{"formula": "monoclinic Ni2Pt2Al", "sg": "C2/m, monoclinic", "xc": "vdW-DF-C09", "N(E) within ~0.2 eV of E_F [states/eV per atom]": 1.141}
{"formula": "tetragonal TlPd5As", "sg": "P4/mmm, tetragonal", "xc": "HSEsol", "N(E) within ~0.2 eV of E_F [states/eV per atom]": 0.125}
{"formula": "cubic NbNi3", "sg": "Pm-3n, cubic", "xc": "MS1", "N(E) within ~0.2 eV of E_F [states/eV per atom]": 0.908}
{"formula": "Ag2CdVTe4", "sg": "I-42m", "case": "-1.5% uniaxial strain along [001], other dimensions held", "xc": "LDA", "N(E) within ~0.2 eV of E_F [states/eV per atom]": 0.412, "spin polarisation near the Fermi level [%]": 96.62, "maximum local spin moment [Bohr magnetons]": 1.141}
{"formula": "tetragonal Ir2InCd", "sg": "P4/mmm, tetragonal", "xc": "HSE06", "N(E) within ~0.2 eV of E_F [states/eV per atom]": 0.237, "⟨v_F⟩ [10⁵ m/s]": 9.113, "polycrystalline shear modulus in the Voigt-Reuss-Hill approximation [GPa]": 78.53, "E_VRH [GPa]": 206.9, "elastic stiffness c11 [GPa]": 254.3, "elastic stiffness c12 [GPa]": 161.6}
{"formula": "orthorhombic Zn2Si", "sg": "Immm, orthorhombic", "xc": "PBEsol", "N(E) within ~0.2 eV of E_F [states/eV per atom]": 0.318, "polycrystalline shear modulus in the Voigt-Reuss-Hill approximation [GPa]": 14.67, "E_VRH [GPa]": 41.47, "polarization-averaged intraband plasma energy [eV]": 10.95, "ρ_0λ averaged over transport directions [10⁻¹⁶ Ω m²]": 6.276, "transverse wave speed c_T in a polycrystalline solid [km/s]": 1.565}
{"formula": "TaO", "sg": "Fm-3m", "case": "on the lattice of TaC", "xc": "r2SCAN", "N(E) within ~0.2 eV of E_F [states/eV per atom]": 0.606, "⟨v_F⟩ [10⁵ m/s]": 8.325}
{"formula": "tetragonal BaFeRhP2", "sg": "I-4m2, tetragonal", "case": "under uniaxial strain of -0.5% in the [001] direction", "xc": "EV93", "N(E) within ~0.2 eV of E_F [states/eV per atom]": 0.371}
{"formula": "Sc6Sn2C", "sg": "P-3m1", "xc": "PBEsol", "N(E) within ~0.2 eV of E_F [states/eV per atom]": 1.260, "polycrystalline shear modulus in the Voigt-Reuss-Hill approximation [GPa]": 50.71, "E_VRH [GPa]": 125.1, "elastic stiffness c11 [GPa]": 155.9, "elastic stiffness c12 [GPa]": 41.93, "elastic stiffness c13 [GPa]": 40.41}
{"formula": "tetragonal SrAu2Si2", "sg": "I4/mmm, tetragonal", "case": "constrained to the SrCu2Si2 lattice", "xc": "HSE12s", "N(E) within ~0.2 eV of E_F [states/eV per atom]": 0.219}
{"formula": "orthorhombic ordered ZrAl0.5In0.5", "sg": "Pmmm, orthorhombic", "xc": "HSE06", "N(E) within ~0.2 eV of E_F [states/eV per atom]": 0.492, "⟨v_F⟩ [10⁵ m/s]": 5.508, "polycrystalline shear modulus in the Voigt-Reuss-Hill approximation [GPa]": 59.20, "E_VRH [GPa]": 149.8, "ν (Hill average)": 0.265, "longitudinal sound velocity v_l (polycrystalline) [km/s]": 5.311}
{"formula": "orthorhombic V5Al", "sg": "Cmmm, orthorhombic", "case": "P = 15 GPa", "xc": "HISS", "N(E) within ~0.2 eV of E_F [states/eV per atom]": 0.504}